Calculated properties

DFT (PBEsol) gives In_Lu^{×} in a sheet of InLuAsCl (36 atoms/cell) a height between the outermost atoms of 5.067 Å, a mean outward shift of the defect site's first shell of neighbours of 0.220 Å and a largest shift of a host atom of 0.268 Å.
DFT (PBE) gives a (0001)-oriented surface of layered hexagonal AlN (6.3-Å-thick slab) an electron affinity of 2.3 eV. In the lab, AlN (phase not stated) shows an electron affinity of 1.9 eV (clean surface, approximate).
r2SCAN meta-GGA predicts that Sb_K^{×} in K2Sb4S7 [C2/c, no. 15] (26 atoms/cell) has a computed gap between filled and empty levels of 0.000 eV.
PBE+D3(BJ) gives a sheet of NbS2 [R-3m] (3 layers) a work function of 5.3 eV.